Within GGA-PBE, a neutral Cu-on-I antisite in gamma-CuI (F-43m) (32-atom cell) is found to have a mean outward shift of the defect site's first shell of neighbours of -0.189 Å and a largest shift of a host atom of 0.189 Å.
Within GGA-PBEsol, a neutral Bi vacancy in Bi₂Mg₂Ca (P3̄m1) (supercell size: 30 atoms) is found to have a mean outward shift of the defect site's first shell of neighbours of -0.120 Å and a largest shift of a host atom of 0.333 Å.
Neutral antisite Al on the Pt sublattice in AlPtMo₆ (Pm3̄) (supercell size: 32 atoms) was studied in GGA-PBEsol, where its mean outward shift of the defect site's first shell of neighbours equals -0.007 Å and its largest shift of a host atom equals 0.008 Å.
A neutral Si vacancy (site 2 of 3) in ordered Ge₁.₅Si₁.₅N₄ (Pm) (supercell size: 28 atoms) was studied in GGA-PBE, where its mean outward shift of the defect site's first shell of neighbours equals 0.114 Å and its largest shift of a host atom equals 0.211 Å.
A neutral N vacancy (next to 2 Mo and 4 Ti) in MoTi₄N₅ (C2/m) (supercell size: 30 atoms) was studied in r²SCAN, where its mean outward shift of the defect site's first shell of neighbours equals -0.056 Å and its largest shift of a host atom equals 0.179 Å.
Neutral antisite Mg on the Zn sublattice in Zn₂MgO₃ (Immm) (supercell size: 30 atoms) was studied in GGA-PBEsol, where its mean outward shift of the defect site's first shell of neighbours equals -0.021 Å and its largest shift of a host atom equals 0.025 Å.
Within r²SCAN, neutral antisite P on the In sublattice (site 3 of 5) in ordered InP₀.₂As₀.₈ (Cm) (supercell size: 30 atoms) is found to have a mean outward shift of the defect site's first shell of neighbours of -0.106 Å and a largest shift of a host atom of 0.116 Å.
A neutral N vacancy (next to 3 Si) in ordered Ge₀.₅Si₂.₅N₄ (I4̄) (supercell size: 28 atoms) was studied in GGA-PBEsol, where its mean outward shift of the defect site's first shell of neighbours equals -0.059 Å and its largest shift of a host atom equals 0.188 Å.
A neutral O vacancy (next to 2 Ge and 1 Sn) in ordered Sn₀.₅Ge₀.₅O₂ (P2/c) (supercell size: 24 atoms) was studied in r²SCAN, where its mean outward shift of the defect site's first shell of neighbours equals -0.071 Å and its largest shift of a host atom equals 0.520 Å.
Neutral antisite Zr on the Ti sublattice in ordered Zr₀.₅Ti₀.₅N (R3̄m) (supercell size: 28 atoms) was studied in r²SCAN, where its mean outward shift of the defect site's first shell of neighbours equals 0.052 Å and its largest shift of a host atom equals 0.053 Å.
Within GGA-PBE, neutral antisite Rh on the Sc sublattice in Rh₃ScB (Pm3̄m) (supercell size: 40 atoms) is found to have a mean outward shift of the defect site's first shell of neighbours of -0.063 Å and a largest shift of a host atom of 0.063 Å.
Within GGA-PBEsol, a neutral Na vacancy in Na₃SbO₃ (I4̄3m) (supercell size: 28 atoms) is found to have a mean outward shift of the defect site's first shell of neighbours of 0.134 Å and a largest shift of a host atom of 0.276 Å.
Within rev-vdW-DF2, a neutral Te vacancy in trigonal Te (P3221) (under +1.6% of biaxial strain in the (0001) plane, 27-atom cell) is found to have a mean outward shift of the defect site's first shell of neighbours of -0.391 Å and a largest shift of a host atom of 0.421 Å.
Neutral antisite Cu on the Li sublattice (5-fold site) in CuLiO (C2/m) (supercell size: 24 atoms) was studied in GGA-PBE, where its mean outward shift of the defect site's first shell of neighbours equals 0.043 Å and its largest shift of a host atom equals 0.206 Å.
Within GGA-PBE, a neutral N vacancy (site 4 of 6) in ordered Ga₀.₅Al₀.₅N (P3m1) (supercell size: 48 atoms) is found to have a mean outward shift of the defect site's first shell of neighbours of -0.068 Å and a largest shift of a host atom of 0.078 Å.
Within r²SCAN, a neutral In vacancy (site 4 of 5) in ordered InP₀.₂As₀.₆Sb₀.₂ (Cm) (supercell size: 30 atoms) is found to have a mean outward shift of the defect site's first shell of neighbours of -0.406 Å and a largest shift of a host atom of 0.865 Å.
Within r²SCAN, a neutral Ba vacancy in BaMn2Sb2 (I4/mmm) (25-atom cell) is found to have a mean outward shift of the defect site's first shell of neighbours of 0.025 Å and a largest shift of a host atom of 0.147 Å.
Within r²SCAN, a neutral Se vacancy in ordered ZnSe₀.₅Te₀.₅ (R3m) (supercell size: 28 atoms) is found to have a mean outward shift of the defect site's first shell of neighbours of -0.003 Å and a largest shift of a host atom of 0.854 Å.
A neutral Si vacancy (next to 2 Hf, 2 Si and 4 Ti) in ordered Hf₀.₅Ti₀.₅Si₂ (P1̄) (supercell size: 36 atoms) was studied in GGA-PBEsol, where its mean outward shift of the defect site's first shell of neighbours equals -0.060 Å and its largest shift of a host atom equals 0.436 Å.
A neutral Ga vacancy (site 3 of 5) in Ga₅InP₂As₄ (Pm) (supercell size: 24 atoms) was studied in GGA-PBEsol, where its mean outward shift of the defect site's first shell of neighbours equals -0.216 Å and its largest shift of a host atom equals 0.296 Å.
A neutral Ti vacancy (6-fold site) in ordered Ba₀.₅Sr₀.₅TiO₃ (P4mm) (supercell size: 30 atoms) was studied in GGA-PBE, where its mean outward shift of the defect site's first shell of neighbours equals 0.183 Å and its largest shift of a host atom equals 0.384 Å.
A neutral Mg vacancy in Ti₂NiMgO₆ (R3) (supercell size: 40 atoms) was studied in GGA-PBEsol, where its mean outward shift of the defect site's first shell of neighbours equals 0.112 Å and its largest shift of a host atom equals 0.203 Å.
A neutral Zn vacancy (next to 3 S and 1 Se) in ordered ZnS₀.₅Se₀.₅ (R3m) (supercell size: 28 atoms) was studied in GGA-PBEsol, where its mean outward shift of the defect site's first shell of neighbours equals -0.060 Å and its largest shift of a host atom equals 0.180 Å.
A neutral Sb vacancy in TlNaSb₂Te₄ (P1̄) (supercell size: 32 atoms) was studied in GGA-PBEsol, where its mean outward shift of the defect site's first shell of neighbours equals -0.105 Å and its largest shift of a host atom equals 0.350 Å.
Neutral antisite As on the P sublattice in ordered GaAs₀.₇₅P₀.₂₅ (P4̄3m) (supercell size: 32 atoms) was studied in GGA-PBE, where its mean outward shift of the defect site's first shell of neighbours equals 0.071 Å and its largest shift of a host atom equals 0.071 Å.
Neutral antisite Sn on the P sublattice in SnInPBr (R3m) (supercell size: 28 atoms) was studied in GGA-PBEsol, where its mean outward shift of the defect site's first shell of neighbours equals 0.164 Å and its largest shift of a host atom equals 0.305 Å.
Within GGA-PBE, a neutral O vacancy (next to 1 Ir and 2 Mo) in IrRuMo₂O₈ (Cmmm) (supercell size: 24 atoms) is found to have a mean outward shift of the defect site's first shell of neighbours of -0.390 Å and a largest shift of a host atom of 0.545 Å.
A neutral Ge vacancy in rutile GeO2 (P42/mnm) (24-atom cell) was studied in GGA-PBEsol, where its mean outward shift of the defect site's first shell of neighbours equals 0.073 Å and its largest shift of a host atom equals 0.095 Å.
Neutral antisite Rh on the Cu sublattice (site 1 of 2) in Cu₆PtRh (P6̄m2) (supercell size: 24 atoms) was studied in GGA-PBEsol, where its mean outward shift of the defect site's first shell of neighbours equals 0.018 Å and its largest shift of a host atom equals 0.056 Å.
Within GGA-PBEsol, a neutral Si vacancy in β-silicon nitride (P6₃/m) (supercell size: 28 atoms) is found to have a mean outward shift of the defect site's first shell of neighbours of 0.106 Å and a largest shift of a host atom of 0.156 Å.
A neutral Cu vacancy (next to 1 As, 4 Cu and 4 Sb) in ordered Cu₂Sb₀.₅As₀.₅ (P4mm) (supercell size: 24 atoms) was studied in GGA-PBE, where its mean outward shift of the defect site's first shell of neighbours equals -0.018 Å and its largest shift of a host atom equals 0.056 Å.
A neutral Se vacancy (site 5 of 6) in ordered Hf₀.₇₅Zr₀.₂₅Se₁.₅Te₀.₅ (Pm) (supercell size: 24 atoms) was studied in PBE+D3(BJ), where its mean outward shift of the defect site's first shell of neighbours equals 0.066 Å and its largest shift of a host atom equals 0.080 Å.